Simulation summary

We ran r²SCAN on Sc3SnC (Pm-3m) and found that its ρ$_{calc}$ is 4.77 g cm⁻³, its E$_{coh}$ per atom is 5.49 eV/atom and its total DOS at the Fermi energy is 0.51 per eV per atom. We ran r²SCAN on AcAuAl (Imm2) and found that its ρ$_{calc}$ is 9.76 g cm⁻³, its decomposition energy (negative if stable) is 22 meV/atom, its E$_{coh}$ per atom is 4.27 eV/atom and its total DOS at the Fermi energy is 0.49 per eV per atom.